Simulation summary

Ru(10-10) (clean surface), reaction Ru(EtCp)2 → C14H17Ru* + H* (by C-H scission; Ru(EtCp)2 = bis(ethylcyclopentadienyl)ruthenium) at a full inhibitor layer of aniline (bound by aniline → C6H6N* + ½ H2; 3.3 per nm²), less one molecule per cell,, surface cell area 0.92 nm², p = 10 Pa | transition-state theory on rev-vdW-DF2//r²SCAN+rVV10 (remark: not checked against measurements; assumes that the H is carried off; crowded by its periodic images; its electronic state is in doubt; r2SCAN+rVV10's magnetism here may be an artefact; with estimated vibrations) | log10(net TOF / s⁻¹) at 150 °C, without competing reactions 4.2 | log10(net TOF / s⁻¹) at 250 °C, without competing reactions 4.1 | log10(net TOF / s⁻¹) at 350 °C, without competing reactions 4.1
amorphous SiO2 surface bearing 4.1 OH groups per nm², reaction O-H* + HfCl4 → O-HfCl3* + HCl at a full inhibitor layer of (dimethylamino)dimethyl(octyl)silane (bound by SiMe2(nOct)(NMe2) + H* → SiC10H23* + C2H7N; 2.8 per nm²), surface cell area 1.45 nm², p = 10 Pa | transition-state theory on HSE06-D3(BJ)//r²SCAN+rVV10 (remark: not checked against measurements; one patch of a glass that a learned potential made; the slab has a lower form; with estimated vibrations) | log10(net TOF / s⁻¹) at 150 °C, without competing reactions -19.5 | log10(net TOF / s⁻¹) at 250 °C, without competing reactions -16.0 | log10(net TOF / s⁻¹) at 350 °C, without competing reactions -13.6
amorphous HfO2 with 6.7 OH per nm², reaction [C6H5N]H* + Y(MeCp)3 → [C6H5N]Y(MeCp)2* + MeCpH (Y(MeCp)3 = tris(methylcyclopentadienyl)yttrium) at a full inhibitor layer of aniline (bound by aniline + OH* → C6H6N* + H2O; 4.2 per nm²), less one molecule per cell,, 1.19 nm² cell, gas at 10 Pa | transition-state theory on ωB97M-V//r²SCAN+rVV10 (remark: not checked against measurements; an unconfirmed saddle; one patch of a glass that a learned potential made; the separated products may be too high; with estimated vibrations) | log10(net TOF / s⁻¹) at 150 °C, without competing reactions -18.1 | log10(net TOF / s⁻¹) at 250 °C, without competing reactions -15.2 | log10(net TOF / s⁻¹) at 350 °C, without competing reactions -13.3
bare TiN(100) surface, reaction Ru(EtCp)2 → C14H17Ru* + H* (by C-H scission, on the surface's metal atoms; Ru(EtCp)2 = bis(ethylcyclopentadienyl)ruthenium) at a full inhibitor layer of benzaldehyde (bound by benzaldehyde → benzaldehyde*; 2.2 per nm²), surface cell area 1.78 nm², p = 10 Pa | transition-state theory on r²SCAN+rVV10 (remark: not checked against measurements; assumes that the H is carried off; from a constrained structure, not a true saddle; other bonds change too; with estimated vibrations) | log10(net TOF / s⁻¹) at 150 °C, without competing reactions -12.2 | log10(net TOF / s⁻¹) at 250 °C, without competing reactions -10.1 | log10(net TOF / s⁻¹) at 350 °C, without competing reactions -8.6